Calculated properties

Crystal, System, Method, Remark, Result
α-cristobalite SiO2(101) surface with 4.9 single silanol groups per nm², "O atom (in H3O3Si; bonded to 2 O) of the adsorbed product of the step O-SiH3* + O3 → O-SiH2(OOOH)* (earlier: SiH3(NiPr2) binds at O-H and loses NiPr2 as HNiPr2), coverage 0.61 per nm²", r²SCAN ΔSCF on r²SCAN+rVV10 geometries, not checked against measurements; the product may have lower forms, initial-state part of the O 1s shift (relative to O bonded to 2 O in gaseous O3) -4.39 eV
hydroxylated α-Al2O3(0001) termination with 15.3 μ-OH/nm², "O atom (in Cl3MoO; bonded to Mo) of the adsorbed product of the step O-H* + MoOCl4 → O-MoOCl3* + HCl, coverage 0.73 per nm²", r²SCAN ΔSCF on r²SCAN+rVV10 geometries, not checked against measurements; the product may have lower forms, initial-state O 1s chemical shift referenced to Mo-bonded O in the free MoOCl4 molecule -2.89 eV
SiO2 on Si(001) under 1.5% biaxial tension, "O atom (bonded to 2 Si at 1.63 to 1.68 Å with an angle of 121°; 3.3 Å from the defect's centre; 0.5 Å into the Si from the interface) at a Si dangling bond (backed by three Si, a model of the Pb1 centre) (charge 0; spin moment 1 μB; 1.1 Å into the Si from the interface) in a stack", PBEsol ΔSCF on HSE06 geometries, atoms' shifts narrowly missed their lab check; one small model of the interface, "O 1s core-level shift in the initial-state approximation, with respect to the same atom in the absence of the defect 0.00 eV; screening part of the defect-induced O 1s core-level shift (same atom, with vs. without the defect) -0.02 eV"
(0001)-oriented hexagonal La2O3 with a hydroxylated surface carrying 10.0 OH sites per nm², "surface O atom (bonded to 2 La, and to Hf of the adsorbate; 0.2 Å below the adsorbate-free surface's top heavy atom; one of 2 alike) beside the adsorbed product of the step O-H* + O-Hf(NEtMe)3* → (O)2Hf(NEtMe)2* + HNEtMe (earlier: Hf(NEtMe)4 binds at O-H and loses NEtMe as HNEtMe), coverage 0.83 per nm²", r²SCAN ΔSCF on r²SCAN+rVV10 geometries, "its lab check passed, but had no case like this; one of several forms of this termination; the surface is metastable, as it has a lower form; the substrate's O line converged slowly; the product may have lower forms", ΔBE_initial(O 1s) vs. substrate peak 0.13 eV
a-Si3N4 with 4.3 NH2/nm² and 4.3 NH/nm², "O atom (bonded to Ru) of intact adsorbed RuO4, coverage 0.86 per nm²", r²SCAN ΔSCF on r²SCAN+rVV10 geometries, "not checked against measurements; one small patch, and a learned potential made the glass; the surface is metastable, as it has a lower form; a bond of the surface opens; about the mean of a spin-split line", initial-state O 1s chemical shift referenced to Ru-bonded O in the free RuO4 molecule -3.04 eV
"Si(110), with one H on each top Si atom", "O atom (in Cl2HMoO2; bonded to Mo) of reacted MoO2Cl2 (turned into Cl2HMoO2 (with H from the slab, on Si)), coverage 0.80 per nm²", r²SCAN ΔSCF on r²SCAN+rVV10 geometries, not checked against measurements; other products may be lower, initial-state O 1s chemical shift referenced to Mo-bonded O in the free MoO2Cl2 molecule -0.35 eV
Si(001)–HfSiO4 interface, O atom (bonded to 2 Si at 1.64 Å with an angle of 144°; 4.1 Å from the defect's centre; 0.1 Å into the Si from the interface) at a Si dangling bond (backed by three Si) (charge 0; spin moment 1 μB; 0.6 Å into the Si from the interface) in a stack, PBEsol ΔSCF on HSE06 geometries, atoms' shifts narrowly missed their lab check; one small model of the interface; includes this model's interface dipole, initial-state contribution to the O 1s core-level shift relative to the mean line position inside defect-free amorphous HfSiO4 0.16 eV; final-state contribution to the O 1s core-level shift relative to the mean line inside defect-free amorphous HfSiO4 -0.51 eV
clean amorphous InGaZnO4 surface, "O atom (bonded to N) of intact adsorbed N2O, coverage 0.86 per nm²", r²SCAN ΔSCF on r²SCAN+rVV10 geometries, "not checked against measurements; one small patch, and a learned potential made the glass", initial-state O 1s chemical shift referenced to N-bonded O in the free N2O molecule 1.80 eV
"hydroxylated monoclinic HfO2(-111) surface (2.3 terminal OH/nm², 2.3 bridging OH/nm²)", "O atom (in C9H17HfN2O3; bonded to H and O, and to Hf of the surface; donating an H bond to O) of the adsorbed product of the step O-Hf(C5H5)(NMe2)2* + O3 → O-Hf(C5H5)(NMe2)(NMeCH2-OOOH)* (earlier: HfCp(NMe2)3 binds at O-H and loses NMe2 as HNMe2), coverage 0.76 per nm²", r²SCAN ΔSCF on r²SCAN+rVV10 geometries, not checked against measurements; the product may have lower forms, initial-state O 1s CLS vs O bonded to O in O3(g) -1.25 eV